Calculated properties

Formula, Functional, Remark, Result
Au(111) coating on KCl(110), r²SCAN+rVV10 with HSE06 band edges, -, E_c − E_F at the interface 3.59 eV
cubic Sc3InN(111) on top of rhombohedral Ge4As2Te7(0001), r²SCAN+rVV10 with HSE06 band edges, this method failed a lab check: a barrier's change between two metals on one substrate, E_F − E_v at the interface 0.19 eV
AuGa on top of 6H-SiC(0001), DFT (r2SCAN), -, interface energy per unit area 1.53 J/m^2
Pmmn Cu3Ge(001) on Immm CsO(010), r²SCAN+rVV10, this method failed a lab check: work of separation, ideal work of separation 0.87 J/m^2
Tl(0001) on GaPO4(01−12) (berlinite structure), r²SCAN+rVV10 with HSE06 band edges, -, E_c − E_F at the interface 2.64 eV
rhombohedral Ni3Se2(10-11) grown on tetragonal FeGa3(001), r²SCAN+rVV10, -, shortest interatomic distance across the interface 2.30 Å; interface dipole 0.59 eV
amorphous Ba0.2Zn0.8O/4H-SiC interface, DFT (r2SCAN), a learned potential made the glass, density of the dielectric 5.286 g/cm^3; ε_∞ of the gate dielectric 3.859
W(110) (Im-3m) on top of cubic SiGe(110), r²SCAN+rVV10 with HSE06 band edges, this method failed a lab check: a barrier's change between two metals on one substrate, E_c − E_F at the interface 0.53 eV; E_F − E_v at the interface 0.47 eV
amorphous Si0.8Sn0.2O1.22N0.52 on GaN, dielectric-dependent PBE0, a learned potential made the glass, computed insulator band gap 5.014 eV
Pmc21 AlGaN2(110) on Im-3m Fe(110), r²SCAN+rVV10, this method missed its lab check, electronic contribution to the film's out-of-plane dielectric constant 4.76
Nb3Rh on top of diamond(110), r²SCAN with HSE06 band edges, this method failed its lab check, E_c − E_F at the interface 4.32 eV; E_F − E_v at the interface 0.98 eV
rhombohedral LiCoO2(0001) grown on orthorhombic Si2N2O(100), r²SCAN+rVV10, -, shortest interatomic distance across the interface 1.87 Å
tetragonal Y2BiO2(001) grown on orthorhombic RuP2(101), r²SCAN+rVV10, this method failed a lab check: work of separation, ideal work of separation 3.28 J/m^2
In(101) on Ti-ended TiB2(0001) (aluminium diboride structure), r²SCAN+rVV10, -, ideal work of separation 3.11 J/m^2; interfacial work of adhesion (bounded above by 2γ of the metal) 1.03 J/m^2; Young–Dupré contact angle 0 deg; vertical distance across the interface 2.33 Å
Pt3Zn on top of GaN(0001), r²SCAN with HSE06 band edges, this method failed its lab check, E_c − E_F at the interface 1.46 eV; E_F − E_v at the interface 1.69 eV
TiC on top of GaN(000-1), DFT (r2SCAN), -, interface energy per unit area -0.26 J/m^2
ZrIr3 on top of In2AsP(110), DFT (r2SCAN), -, interface energy per unit area 0.60 J/m^2
amorphous Si0.8Al0.2O1.9/1L-MoTe2 interface, dielectric-dependent PBE0, a learned potential made the glass; this method failed its lab check, computed insulator band gap 8.977 eV
ZnSe/Cd0.1875Mg0.8125S0.9375Te0.0625 interface (substrate: Zn0.375Mg0.625S(001)), HSE06 + spin-orbit coupling, -, E_c(Cd0.1875Mg0.8125S0.9375Te0.0625) - E_c(ZnSe) 0.103 eV; E_v(ZnSe) - E_v(Cd0.1875Mg0.8125S0.9375Te0.0625) 0.672 eV; computed bandgap of ZnSe 2.332 eV; computed bandgap of Cd0.1875Mg0.8125S0.9375Te0.0625 3.108 eV
cubic Xe(111) with a monoclinic BiVO4(010) overlayer, r²SCAN+rVV10 with HSE06 band edges, -, E_v(BiVO4) - E_v(Xe) 0.22 eV; E_c(BiVO4) - E_c(Xe) -3.61 eV
cubic PrMg(110) on top of cubic GaAs(110), r²SCAN+rVV10 with HSE06 band edges, this method failed a lab check: a barrier's change between two metals on one substrate; 4f levels left out, E_c − E_F at the interface 0.55 eV; E_F − E_v at the interface 0.76 eV
CoGa on O-terminated diamond(001), r²SCAN with HSE06 band edges, this method failed its lab check, E_c − E_F at the interface 3.55 eV; E_F − E_v at the interface 1.75 eV
ReSi on top of ZnO(10-10), r²SCAN with HSE06 band edges, this method failed its lab check, E_c − E_F at the interface -0.09 eV; E_F − E_v at the interface 2.59 eV
amorphous Y0.9La0.1O1.5/Si3Ge interface, dielectric-dependent PBE0, a learned potential made the glass; this method failed its lab check, computed insulator band gap 5.562 eV